Q: What does r2SCAN give for cobalt nickel arsenide (CoNi2As4) (C2/m)?
A: The free-carrier plasma energy without interband screening is 4.72 eV, the smallest eigenvalue of the unscreened plasma frequency tensor is 3.32 eV, the lowest plasmon energy is 20.55 eV, the quasi-static Q_LSPR (−ε_1/ε_2) at 633 nm is 0.03, the total solar absorptance of an opaque surface is 39 % and the luminous transmittance T_lum for a 10 nm thin film is 20 %.

Q: What does r2SCAN give for Pd2AuSn4 intermetallic (R-3m)?
A: The free-carrier plasma energy without interband screening is 6.17 eV, the smallest eigenvalue of the unscreened plasma frequency tensor is 5.20 eV, the lowest plasmon energy is 13.23 eV, the quasi-static Q_LSPR (−ε_1/ε_2) at 633 nm is 0.17, the total solar absorptance of an opaque surface is 30 % and the luminous transmittance T_lum for a 10 nm thin film is 16 %.

Task: estimate the r2SCAN result for yttrium platinum copper silicide (YPtCuSi2) (I-4m2).
Answer: free-carrier plasma energy without interband screening 5.26 eV, smallest eigenvalue of the unscreened plasma frequency tensor 4.80 eV, lowest plasmon energy 16.49 eV, quasi-static Q_LSPR (−ε_1/ε_2) at 633 nm 0.04, total solar absorptance of an opaque surface 44 % and luminous transmittance T_lum for a 10 nm thin film 35 %

Q: What does r2SCAN give for Ta2Be intermetallic (I4/mcm)?
A: The free-carrier plasma energy without interband screening is 4.28 eV, the smallest eigenvalue of the unscreened plasma frequency tensor is 3.96 eV, the lowest plasmon energy is 8.98 eV, the quasi-static Q_LSPR (−ε_1/ε_2) at 633 nm is 0.10, the total solar absorptance of an opaque surface is 41 % and the luminous transmittance T_lum for a 10 nm thin film is 24 %.

Q: What does r2SCAN give for Sc3Fe7B2 (R-3m)?
A: The free-carrier plasma energy without interband screening is 2.80 eV, the smallest eigenvalue of the unscreened plasma frequency tensor is 2.32 eV, the lowest plasmon energy is 9.56 eV, the quasi-static Q_LSPR (−ε_1/ε_2) at 633 nm is 0.17, the total solar absorptance of an opaque surface is 41 % and the luminous transmittance T_lum for a 10 nm thin film is 24 %.

Task: estimate the r2SCAN result for Sr2MgZn2 (P4/mbm).
Answer: free-carrier plasma energy without interband screening 4.09 eV, smallest eigenvalue of the unscreened plasma frequency tensor 3.86 eV, lowest plasmon energy 9.88 eV, quasi-static Q_LSPR (−ε_1/ε_2) at 633 nm 1.5, total solar absorptance of an opaque surface 30 % and luminous transmittance T_lum for a 10 nm thin film 51 %

Task: estimate the r2SCAN result for Ag3Al intermetallic (Imm2).
Answer: free-carrier plasma energy without interband screening 7.53 eV, smallest eigenvalue of the unscreened plasma frequency tensor 7.29 eV, quasi-static Q_LSPR (−ε_1/ε_2) at 633 nm 1.1, total solar absorptance of an opaque surface 25 %, luminous transmittance T_lum for a 10 nm thin film 30 % and width of the hyperbolic region 0.00 eV

Task: estimate the r2SCAN result for Mg2Ag3In intermetallic (Cmmm).
Answer: free-carrier plasma energy without interband screening 7.03 eV, smallest eigenvalue of the unscreened plasma frequency tensor 6.79 eV, lowest plasmon energy 8.76 eV, quasi-static Q_LSPR (−ε_1/ε_2) at 633 nm 0.44, total solar absorptance of an opaque surface 25 % and luminous transmittance T_lum for a 10 nm thin film 15 %

Task: estimate the r2SCAN result for Pd8Ge2Si (C2/m).
Answer: free-carrier plasma energy without interband screening 4.76 eV, smallest eigenvalue of the unscreened plasma frequency tensor 3.75 eV, lowest plasmon energy 15.48 eV, quasi-static Q_LSPR (−ε_1/ε_2) at 633 nm 0.15, total solar absorptance of an opaque surface 41 % and luminous transmittance T_lum for a 10 nm thin film 26 %

Task: estimate the r2SCAN result for YCoBC (P4/nmm).
Answer: free-carrier plasma energy without interband screening 3.40 eV, smallest eigenvalue of the unscreened plasma frequency tensor 1.58 eV, lowest plasmon energy 17.95 eV, quasi-static Q_LSPR (−ε_1/ε_2) at 633 nm 0.16, total solar absorptance of an opaque surface 47 % and luminous transmittance T_lum for a 10 nm thin film 32 %

Q: What does r2SCAN give for titanium tantalum platinum nitride (Ti2TaPtN) (P4/mmm)?
A: The free-carrier plasma energy without interband screening is 3.67 eV, the smallest eigenvalue of the unscreened plasma frequency tensor is 3.57 eV, the lowest plasmon energy is 11.07 eV, the total solar absorptance of an opaque surface is 44 %, the luminous transmittance T_lum for a 10 nm thin film is 22 % and the width of the hyperbolic region is 0.00 eV.

Q: What does r2SCAN give for ScCoGa2 intermetallic (Cmcm)?
A: The free-carrier plasma energy without interband screening is 4.27 eV, the smallest eigenvalue of the unscreened plasma frequency tensor is 3.96 eV, the lowest plasmon energy is 15.41 eV, the total solar absorptance of an opaque surface is 44 %, the luminous transmittance T_lum for a 10 nm thin film is 26 % and the width of the hyperbolic region is 0.00 eV.